Compound	Symmetry	Theory	Result
HfPt2Au	Pmmn	r2SCAN	mean interband ε″ (800–2500 nm) 20
Ti8Nb2CrSb5	I422	r2SCAN	Bader partial charge averaged over Ti sites 1.02 e; Bader partial charge averaged over Nb sites 0.34 e; Bader partial charge averaged over Cr sites -0.90 e; Bader partial charge averaged over Sb sites -1.59 e
Li2Fe3PtO8	R-3m	r2SCAN+U	g(E_F) 0.20 per eV per atom
Sm3NS3	Pnma	r2SCAN	V/N 22.3 Å³ per atom
CrGeMoO6	P4_2nm	r2SCAN+U	Mo 4d electron count per atom (filled states) 3.5; occupied Mo 4d band centre relative to the VBM -4.30 eV; O 2p electron count per atom (filled states) 4.9; occupied O 2p band centre relative to the VBM -3.71 eV
NiSO4	P2_1/m	r2SCAN+U+rVV10	⟨V_Bader⟩(Ni) 9.7 Å3; ⟨V_Bader⟩(S) 3.5 Å3; ⟨V_Bader⟩(O) 13.8 Å3
InGaSn3	P2_1/m	r2SCAN	plasma energy ħω_p 5.85 eV; v_F,rms 8.93 ×10⁵ m/s; resistivity–mean free path product (ρλ) 13.6 ×10⁻¹⁶ Ω m²; minimum plasma frequency 5.15 eV; ω_p,max 6.44 eV; resistivity scaling figure of merit ρλ for the best axis 11.5 ×10⁻¹⁶ Ω m²
TlWBr3Cl3	Cm	r2SCAN+U+rVV10	calculated E_g 0.92 eV
Tl2Sn3Te4	C2/m	r2SCAN+rVV10	V/N 34.2 Å³ per atom
K2YIO6	Fm-3m	HSE06	calculated E_g 4.25 eV
CaVO(AsO4)	P2_1	r2SCAN shifted to the HSE06 gap	n(0) 2.16; clamped-ion dielectric permittivity ε(∞) 4.68; 589 nm refractive index 2.89; double refraction at long wavelengths 0.907; birefringence value (Δn) at λ = 589 nm 2.403; direct optical absorption onset E_onset at 1 μm⁻¹ 2.33 eV
InGaF4	C2/c	r2SCAN+rVV10	formation energy -2.53 eV atom⁻¹